Simulation summary

* Pt4SeS3 [P-4m2]: r2SCAN r2SCAN gap without the coupling 0.62 eV